Calculated properties

[PBE0-D3(BJ)//ωB97X-D3(BJ)] gas-phase dissociative ionization e⁻ + BaMe2 → BaMe + CH3⁺ + 2 e⁻ (remark: not checked against measurements): thermochemical threshold energy at 0 K = 11.96 eV